Simulation summary

formula, system, theory, remark, result
bare hexagonal La2O3(0001), "O atom (in C2H3O2; bonded to C, and to 2 La of the surface; one of 2 alike) of reacted acetic acid (split into C2H3O2 (on La) and H (on O)), coverage 0.83 per nm²", r2SCAN+rVV10, other products may be lower, bonded O–C distance 1.27 Å; length of the shortest bond from oxygen to surface lanthanum 2.69 Å; max. O-La bond length (adsorbate-substrate) 2.86 Å; z coordinate relative to the highest non-hydrogen atom of the slab without adsorbate 1.4 Å
bixbyite Y₂O₃, "complex formed by substitutional nitrogen on the oxygen site and substitutional fluorine on the oxygen site, charge 0, C1 symmetry, atom: the defect's N, with 4 Y as neighbours", DFT-r2SCAN, -, "Einstein wavenumber ν̃_E in the stiffest direction with the remaining atoms held fixed 596 cm^-1; ν̃_E (intermediate-stiffness axis, all other atoms fixed) 476 cm^-1; lowest vibrational wavenumber from the single-atom partial Hessian (all other atoms frozen) 466 cm^-1"
a shorted capacitor of tetragonal (P4mm) BaTiO3 (001) between SrO-ended SrRuO3(001) electrodes, "17 cation planes thick, ending in TiO2, cubic perovskite SrRuO3 strained to fit the film, abrupt single-domain model, with Zr in place of all the outermost cations at its top interface, polarized away from the top interface", r2SCAN+rVV10, "not checked against measurements; a band edge is near the Fermi level in r2SCAN+rVV10, so carriers may spill into the film", fraction of the bulk out-of-plane polarization retained at the center of the film 77 %
a-InGaZnO₄ cooled at a rate of 270 × 10¹² K/s, "In atom (bonded to 5 O; 3.02 Å from the defect) at an O vacancy (charge 0; the missing O was bonded to 2 In and 1 Ga; nearest metals Ga at 1.1 Å, In at 2.0 Å, In at 3.0 Å, Zn at 3.2 Å and In at 3.6 Å)", HSE06 on r2SCAN geometries, "such values missed their lab check, which had only other elements; a learned potential made the glass; includes a lasting rearrangement of the glass", ¹¹⁵In C_Q 126 MHz
gas-phase dissociative ionization e⁻ + SiMe(NMe2)3 → SiMe(NMe2)2⁺ + NMe2 + 2 e⁻, -, B2GP-PLYP-D3(BJ)//ωB97X-D3(BJ), not checked against measurements, thermodynamic threshold energy at 0 K 9.21 eV
the reaction SiFN(CH3)2* → SiN(CH3)2* + F* on Si-terminated tetragonal WSi2(112), -, harmonic transition-state theory on RPBE//rev-vdW-DF2, -, "log10 k_fwd (s⁻¹) at 200 °C 6.6; log10 k_fwd (s⁻¹) at 300 °C 7.8; log10 k_fwd (s⁻¹) at 400 °C 8.7; lg(k_rev/s⁻¹) at 300 °C, site-normalised, unit coverages 4.9"
fluorosilicate glass (SiOF) with 7% F (modelled as Si36F8O68), "one HCl molecule, at one cell's bottleneck, centred 2.53 Å from the nearest atom of the undisturbed glass, closest contact H to F 1.75 Å", r2SCAN on r2SCAN+rVV10 geometries, not checked against measurements; the glass is a bond-switching model, "activation energy of permeability (peak of the lowest-barrier path across the glass, gas-phase reference) 0.50 eV; E_a for diffusion (highest transition state on the easiest route through the glass vs. the most stable site) 0.67 eV"
GeO2 on Ge(110), Ge atom (bonded to 3 O at 1.75 to 1.78 Å and 1 Ge at 2.44 Å; 0.9 Å into the amorphous GeO2 from the interface) in a stack, DFT-HSE06, one small model of the interface, "germanium partial atomic charge (IAO scheme, ground state) 1.27 e"
polar orthorhombic (Pca21) HfO2 with B on 12.5% of the cation sites and compensating vacancies on 3.12% of the O sites, "stress-free, one quasi-random Hf28B4O62 cell", DFT-r2SCAN, not checked against measurements, tr(ε_∞)/3 4.37
amorphous In-Zn oxide (In:Zn = 1:5), "Zn atom (bonded to 3 O; to 4 O without the defect; 2.83 Å from the defect) at an O vacancy holding two H (charge +2; as one H on metal and a hydroxyl; the missing O was bonded to 1 In and 3 Zn; nearest metals Zn at 1.9 Å, Zn at 2.2 Å, In at 2.3 Å, Zn at 2.8 Å and Zn at 3.1 Å)", DFT-r2SCAN, such values missed their lab check; a learned potential made the glass, nuclear quadrupole coupling constant C_Q of ⁶⁷Zn 45.9 MHz; EFG asymmetry parameter η 0.51
adsorbate-free Cu (111) facet, "Hf atom (bonded to 4 Br, and to 3 Cu of the surface) of intact adsorbed HfBr4, adsorbate coverage of 1.14 per nm²", RPBE ΔSCF on r2SCAN+rVV10 geometries, "its lab check passed, but had no case like this; its calibration, in a metal, may not carry over; less sure for a transition metal in a compound", "binding energy of the Hf 4f7/2 photoemission line (zero at the Fermi level, calibrated using one measured line) 15.78 eV"
F-for-O substitution in amorphous In-Zn oxide with 2 In to every 1 Zn, "O site originally coordinated by four In atoms at 2.07, 2.15, 2.23 and 2.52 Å", HSE06 (relaxed in HSE06), a learned potential made the glass; not checked against measurements; one site in one model, "O vacancy filling energy relative to ½F₂ (q = 0 empty, q = +1 filled, E_F at the CBM, negative if exothermic) -4.21 eV; O vacancy filling energy relative to ½F₂ (q = +2 empty, q = +1 filled, E_F at the CBM, negative if exothermic) -4.51 eV"